Computed values

1. Si(100)-(2×1), with one Cl on each dimer atom, etch step (*Si)SiCl3 + Br(g) → *Si• + SiBrCl3(g) (Br• breaking the last Si-Si back bond; once the site has reacted with 2 Cl2), 1.18 nm² cell: r²SCAN+rVV10 (remark: this method missed its lab check on barriers; a lower path may exist; includes the strain of a crowded layer; its electronic state is in doubt; semilocal DFT tends to lower or remove radicals' barriers) reverse barrier (from the adsorbed products) 4.45 eV
2. a Si dangling bond (backed by three C) near the interface of SiO2 on 4H-SiC(1-100), 0.2 Å into the 4H-SiC from interface 1, total charge 0, reaction: Si• + H2O → Si-OH + H: hybrid DFT (HSE06) (remark: one path at one site in one model; the products have a lower arrangement; not checked against measurements) reverse barrier 0.65 eV, reaction energy (final less initial state) 0.60 eV
3. otherwise H-terminated Si(001)-(2×1) with rebonded SB steps, reaction BH3(g) → BH2* + H* (dissociative adsorption) at two neighbouring rebonded atoms at a step's foot (bare Ge and bare Ge), 4.73 nm² supercell: RPBE//r²SCAN+rVV10 (remark: r2SCAN+rVV10 missed its lab check on barriers; a higher saddle may lie on the way; the saddle covers only a later part of the step; the saddle covers only part of the step) reverse barrier 0.37 eV